compound	space group	theory	result	measured
AlGeTe3	P-31m	r²SCAN+D4	mass density 5.32 g cm⁻³; signed distance to the hull of all other phases (positive above) -1 meV atom⁻¹	-
In2ScAgBr6	Fm-3m	r2SCAN	mass density 4.50 g cm⁻³; signed distance to the hull of all other phases (positive above) 97 meV atom⁻¹; E_coh 3.10 eV per atom	-
ZnNa2SiSe4	I-4	r²SCAN+rVV10	mass density 3.78 g cm⁻³; E_coh 3.38 eV per atom	-
ReZr10Sb5	I422	r2SCAN	mass density 8.08 g cm⁻³; signed distance to the hull of all other phases (positive above) 18 meV atom⁻¹; E_coh 5.53 eV per atom; density of states at the Fermi energy 0.65 per eV per atom	-
InLi3K2O4	P-1	r2SCAN	mass density 3.46 g cm⁻³; signed distance to the hull of all other phases (positive above) 20 meV atom⁻¹; E_coh 3.81 eV per atom	-
Ba2ZrO3F2	I-4m2	r²SCAN+rVV10	mass density 5.55 g cm⁻³; signed distance to the hull of all other phases (positive above) 316 meV atom⁻¹; E_coh 6.15 eV per atom	-
CuNiLi5Si2	P3m1	PBEsol	mass density 3.12 g cm⁻³; density of states at the Fermi energy 0.42 per eV per atom	-
GaBF4	Pbcn	r²SCAN+rVV10	mass density 3.15 g cm⁻³; E_coh 4.78 eV per atom	-
h-BN	-	r²SCAN+D4	mass density 2.31 g cm⁻³; signed distance to the hull of all other phases (positive above) -1248 meV atom⁻¹	density = 2.26 g/cm³ (hexagonal, polycrystal, pyrolytic BN, zero porosity)
KGeF5	P212121	r2SCAN	mass density 3.46 g cm⁻³; signed distance to the hull of all other phases (positive above) -31 meV atom⁻¹; E_coh 4.17 eV per atom	-
SnNaCl3	R3c	r²SCAN+rVV10	mass density 2.91 g cm⁻³; signed distance to the hull of all other phases (positive above) 31 meV atom⁻¹; E_coh 3.27 eV per atom	-
Ag2CsPS4	I222	r²SCAN+rVV10	mass density 4.19 g cm⁻³; E_coh 3.45 eV per atom	-
InRh2Tb	Fm-3m	r2SCAN	mass density 11.05 g cm⁻³; signed distance to the hull of all other phases (positive above) -50 meV atom⁻¹; density of states at the Fermi energy 0.24 per eV per atom	-
In2LiTe3I	Cm	r²SCAN+rVV10	mass density 4.98 g cm⁻³; signed distance to the hull of all other phases (positive above) 33 meV atom⁻¹; E_coh 2.92 eV per atom	-
Na2AuN3	I4/mmm	r2SCAN	mass density 5.65 g cm⁻³; signed distance to the hull of all other phases (positive above) 66 meV atom⁻¹; E_coh 3.46 eV per atom; density of states at the Fermi energy 0.43 per eV per atom	-
MoZrB2	Amm2	r2SCAN	mass density 7.40 g cm⁻³; E_coh 6.64 eV per atom; density of states at the Fermi energy 0.147 per eV per atom	-
LiSrAl	P-6m2	PBE	mass density 2.38 g cm⁻³; signed distance to the hull of all other phases (positive above) 119 meV atom⁻¹; E_coh 2.25 eV per atom; density of states at the Fermi energy 1.19 per eV per atom	-
IrLu2GeTe	R3m	r2SCAN	mass density 10.57 g cm⁻³; signed distance to the hull of all other phases (positive above) 48 meV atom⁻¹; E_coh 5.54 eV per atom; density of states at the Fermi energy 0.49 per eV per atom	-
W3Li2Na4O12	C2/c	r2SCAN	mass density 5.63 g cm⁻³; signed distance to the hull of all other phases (positive above) 43 meV atom⁻¹; E_coh 5.44 eV per atom	-
CuYbSb	P63/mmc	BEEF-vdW	mass density 8.50 g cm⁻³; density of states at the Fermi energy 0.21 per eV per atom	-
LiMg2TcN4	Cmc21	r2SCAN	mass density 3.50 g cm⁻³; signed distance to the hull of all other phases (positive above) 11 meV atom⁻¹; E_coh 4.49 eV per atom	-
Al3In2K2F13	C2/m	r²SCAN+rVV10	mass density 3.81 g cm⁻³; signed distance to the hull of all other phases (positive above) 40 meV atom⁻¹; E_coh 4.83 eV per atom	-
TiScN2	R-3m	PBEsol	mass density 4.98 g cm⁻³; density of states at the Fermi energy 0.32 per eV per atom	-
TaAlPt2O8	Imm2	r2SCAN	mass density 9.48 g cm⁻³; signed distance to the hull of all other phases (positive above) 28 meV atom⁻¹; E_coh 5.69 eV per atom	-
CsSCN	Pnma	r2SCAN	mass density 2.97 g cm⁻³; signed distance to the hull of all other phases (positive above) 7 meV atom⁻¹; E_coh 4.57 eV per atom	density = 2.98 g/cm³ (orthorhombic)
AgAc2BaO5	P4/mbm	r2SCAN	mass density 8.27 g cm⁻³; signed distance to the hull of all other phases (positive above) 85 meV atom⁻¹; E_coh 5.56 eV per atom	-
CaSeO4	I41/a	r²SCAN+rVV10	mass density 4.15 g cm⁻³; signed distance to the hull of all other phases (positive above) -124 meV atom⁻¹; E_coh 4.60 eV per atom	density = 3.93 g/cm³ (tetragonal)
RhLaGe	Pnma	LDA	mass density 9.06 g cm⁻³; density of states at the Fermi energy 0.27 per eV per atom	-
KGeSiH	P3m1	r2SCAN	mass density 2.82 g cm⁻³; signed distance to the hull of all other phases (positive above) 30 meV atom⁻¹; E_coh 3.09 eV per atom	-
ZnBaAsP	P4/nmm	r²SCAN+rVV10	mass density 5.46 g cm⁻³; signed distance to the hull of all other phases (positive above) 72 meV atom⁻¹; E_coh 3.47 eV per atom; density of states at the Fermi energy 0.07 per eV per atom	-
BaOHBr	P63mc	r2SCAN	mass density 4.08 g cm⁻³; signed distance to the hull of all other phases (positive above) 18 meV atom⁻¹; E_coh 4.33 eV per atom	-
VZnNaO4	Pc	r2SCAN	mass density 3.14 g cm⁻³; signed distance to the hull of all other phases (positive above) 14 meV atom⁻¹; E_coh 4.89 eV per atom	-